First-principles data

compound & symmetry & case & theory & result \\
\hline
Mg$_{3}$H$_{4}$O & R-3m & - & r²SCAN+rVV10 & mass density 1.86 g cm⁻³; formation energy ΔE$_{cp}$ relative to the most competing phases 59 meV atom⁻¹; E$_{coh}$ 3.11 eV/atom \\
Zr$_{7}$NbW & R3 & spin-orbit: if heavy & Eliashberg theory (on r²SCAN's linear response, with PBEsol's spin-orbit correction) & ξ$_{0}$ (clean limit) 45 nm; superconducting gap variation across the Fermi surface (r2SCAN, SOC-corrected where applicable) 20 %; electron–phonon coupling constant times mean square phonon energy (r2SCAN, including any spin–orbit correction) 152 meV² \\
K$_{4}$CdGa$_{12}$Sb$_{6}$P$_{4}$ & I-43m & temperature: 300, bands: hse06, doping: 19 & Boltzmann transport at a constant relaxation time (r²SCAN's bands fitted to HSE06's, with spin-orbit coupling) & n-type Seebeck coefficient S (10¹⁹ cm⁻³, 300 K, CRTA) -282 μV/K; transport effective mass at an electron density of 10¹⁹ cm⁻³ and 300 K 0.28 m₀; n-type complexity factor N$_{v}$*K* at 300 K and n = 10¹⁹ cm⁻³ 5.6; n-type PF_max (300 K, τ = 10 fs) 11.0 μW/(cm K²); maximum n-type power factor along the best axis at 300 K (τ = 10 fs) 11.0 μW/(cm K²); n-type power factor anisotropy at 300 K (best-axis peak over worst-axis value at the same doping) 1.0 \\
PbCuOSe & P4/nmm & - & r2SCAN & optical transmission window width above the lowest-energy plasmon 0.45 eV; width of the hyperbolic energy window 0.00 eV; CIE 1976 a,b chroma 13; L* value 44; a* (redness/greenness) -10; CIELAB yellow-blue coordinate b* -7 \\
AlTaO$_{4}$ & I4$_{1}$md & temperature: 300, grain: 20, mass of: Al, mass: 10.8 & Boltzmann equation in the hybrid HSE06, with Al's mass set to 10.8 & HSE06 mean phonon thermal conductivity κ$_{ph}$ from the Boltzmann transport equation for 20 nm grains at 300 K with the mass of one atomic species altered 4.82 W/(m K) \\
HgP$_{4}$ & R-3m & - & HSE06+D3 & V/N 21.0 Å^3/atom \\
Ba$_{2}$ZrTe$_{2}$Se$_{2}$ & Pbam & - & r²SCAN+rVV10 & K$_{0}$ 40 GPa \\
Nb$_{5}$Ni$_{2}$B$_{5}$ & Cmcm & - & r2SCAN & G 192 GPa; Young's modulus 464 GPa \\